Computed values

GAM run on CsCl-type RhIn [Pm-3m, cubic], substitutional chromium impurity at the rhodium site (Cr_Rh), 1 of 16 replaced finished: substitution energy = 1.4 eV
r²SCAN run on β-W-type Nb3In, substitutional zirconium impurity at the indium site (Zr_In), 1 of 8 replaced (remark: doubtful) finished: substitution energy = 0.0 eV
r²SCAN run on Te1 Zr3 [P4/mmm, tetragonal], substitutional phosphorus impurity at the tellurium site (P_Te), 1 of 8 replaced finished: substitution energy = -0.4 eV
PET-OMat-S (machine-learned potential) run on Rb2TeCl2Br4 [I4/m], Sb substituting for Te, 1 in 4 finished: substitution energy = -0.5 eV
r²SCAN run on Ta2Mo [C2/m], Fe substituting for Mo, 1 in 12 finished: substitution energy = 0.9 eV
r²SCAN run on C5 Nb1 Si2 Ti2 [P3m1, trigonal], substitutional boron impurity at the carbon site (B_C) (next to 3 Si and 1 Ti), 1 of 15 replaced finished: substitution energy = 0.7 eV
TM run on Ti3Ni4As4 [I-42m], P substituting for As (site 2 of 2), 1 in 12 (remark: doubtful: it includes the strain energy of another functional's geometry) finished: substitution energy = -0.2 eV
HSE06 run on Au1 In2 La3 Mg1 Pt2 [Amm2, orthorhombic], substitutional silver impurity at the indium site (Ag_In), 1 of 8 replaced finished: substitution energy = 0.6 eV
rMS-RPBEl run on Ga1 In1 N4 Sc2 [Pmmm, orthorhombic], substitutional arsenic impurity at the nitrogen site (As_N) (next to 2 Ga and 4 Sc), 1 of 16 replaced (remark: doubtful: it includes the strain energy of another functional's geometry) finished: substitution energy = 3.8 eV
PBEsol run on post-perovskite MgGeO3 [Cmcm, orthorhombic], substitutional phosphorus impurity at the magnesium site (P_Mg), 1 of 6 replaced finished: substitution energy = 5.1 eV
PBEsol run on ZnIn4Ga5 [P1], Ge substituting for Ga (site 2 of 5), 1 in 15 finished: substitution energy = 0.1 eV
PBEsol+D3 run on Ca3 F2 Sn1 [Cmcm, orthorhombic], substitutional cadmium impurity at the calcium site (Cd_Ca) (4-fold site), 1 of 12 replaced (remark: doubtful: it includes the strain energy of another functional's geometry) finished: substitution energy = 2.6 eV
HSE06 run on La8Rh5Ag [I-4], Pd substituting for Rh (site 2 of 2), 1 in 10 (remark: doubtful: it includes the strain energy of another functional's geometry) finished: substitution energy = 0.1 eV
PET-OMat-S (machine-learned potential) run on Ba2 Si1 Te4 [P21/m, monoclinic], substitutional strontium impurity at the barium site (Sr_Ba) (site 2 of 2), 1 of 8 replaced finished: substitution energy = 0.4 eV
vdW-DF-C09 run on stibnite Sb2S3 [Pnma], Ge substituting for S (2-fold site), 1 in 24 (remark: doubtful: it includes the strain energy of another functional's geometry) finished: substitution energy = 1.9 eV
PBEsol run on Mn1 N4 P1 Zn2 [Fmm2, orthorhombic], substitutional aluminum impurity at the zinc site (Al_Zn), 1 of 8 replaced finished: substitution energy = -2.4 eV
HSE06 run on Mo1 Ta2 Ti1 [Immm, orthorhombic], substitutional zirconium impurity at the tantalum site (Zr_Ta), 1 of 18 replaced (remark: doubtful: it includes the strain energy of another functional's geometry) finished: substitution energy = 0.6 eV
HSE06 run on Al1 Cu2 In1 O4 [Pmma, orthorhombic], substitutional lead impurity at the copper site (Pb_Cu) (site 1 of 2), 1 of 8 replaced (remark: doubtful: it includes the strain energy of another functional's geometry) finished: substitution energy = 1.9 eV
PBEsol run on F6 Nb1 V1 [Fm-3m, cubic], substitutional hafnium impurity at the niobium site (Hf_Nb), 1 of 4 replaced (remark: not the ground state) finished: substitution energy = -3.7 eV
HSE06 run on S3 Sn2 Tl2 [C2/c, monoclinic], substitutional germanium impurity at the tin site (Ge_Sn), 1 of 8 replaced (remark: doubtful: it includes the strain energy of another functional's geometry) finished: substitution energy = 0.4 eV
HSE06 run on GeTe, Br substituting for Te (2-fold site) in a sheet, 1 in 16 (remark: doubtful) finished: substitution energy = 0.3 eV
PBEsol run on SnSiGe2 [P3m1], Bi substituting for Ge (site 2 of 8), 1 in 24 finished: substitution energy = 1.1 eV
r²SCAN run on Nb10 Si7 [P-31m, trigonal], substitutional gallium impurity at the silicon site (Ga_Si) (6-fold site), 1 of 14 replaced finished: substitution energy = 0.8 eV
r²SCAN run on Co2 Ga1 Zr5 [I4/mcm, tetragonal], substitutional aluminum impurity at the gallium site (Al_Ga), 1 of 4 replaced finished: substitution energy = 0.5 eV
PET-OMat-S (machine-learned potential) run on As5 Ga6 P1 [Pm, monoclinic], substitutional tin impurity at the arsenic site (Sn_As) (site 3 of 5), 1 of 10 replaced finished: substitution energy = 1.4 eV
PBEsol run on Cu2 S3 Se1 Sn1 Zn1 [P1, triclinic], substitutional tellurium impurity at the sulfur site (Te_S) (site 2 of 3), 1 of 12 replaced finished: substitution energy = 0.9 eV
PBEsol run on ordered CdS0.75Se0.25 [R3m, rhombohedral], substitutional zinc impurity at the cadmium site (Zn_Cd) (site 1 of 8), 1 of 24 replaced finished: substitution energy = -0.2 eV
r2SCAN+rVV10 run on Heusler FeCo2Ge [Fm-3m, cubic], substitutional chromium impurity at the cobalt site (Cr_Co), 1 of 16 replaced (remark: doubtful: it includes the strain energy of another functional's geometry) finished: substitution energy = 0.9 eV
PBEsol run on chalcopyrite CuAlTe2, substitutional tantalum impurity at the aluminum site (Ta_Al), 1 of 8 replaced finished: substitution energy = 2.8 eV
PBEsol run on Ca2 Cu2 Mg1 [P-3m1, trigonal], substitutional lead impurity at the magnesium site (Pb_Mg), 1 of 6 replaced finished: substitution energy = 0.0 eV
PBEsol run on MgLa2Ir4Si3 [C222], Au substituting for Ir (site 2 of 3), 1 in 12 finished: substitution energy = 1.5 eV
vdW-DF-cx run on D022 VAl3, substitutional silicon impurity at the vanadium site (Si_V), 1 of 9 replaced (remark: doubtful: it includes the strain energy of another functional's geometry) finished: substitution energy = 3.0 eV